{"formula": "Ti4Ga2Sn3Ge3", "sg": "Cm, #8", "xc": "LDA", "remark": "doubtful: it includes the strain energy of another functional's geometry", "alloy formation enthalpy from the Amm2 parent compounds Ti2GaGe3 and Ti2GaSn3 [meV per atom]": 45.32}